With r²SCAN+rVV10, we obtain for C12H8AgN2O4 (P21/c) a stiffness coefficient c11 of 20.1 GPa, a stiffness coefficient c12 of 15.4 GPa, a stiffness coefficient c13 of 22.4 GPa, a stiffness coefficient c22 of 20.0 GPa, a stiffness coefficient c23 of 27.5 GPa and a stiffness coefficient c33 of 92.5 GPa.

With r²SCAN+rVV10, we obtain for La5RhTe4 (I4/mmm) a stiffness coefficient c11 of 85.9 GPa, a stiffness coefficient c12 of 58.8 GPa, a stiffness coefficient c13 of 22.2 GPa, a stiffness coefficient c33 of 130 GPa, a stiffness coefficient c44 of 19.4 GPa and a stiffness coefficient c66 of 60.5 GPa.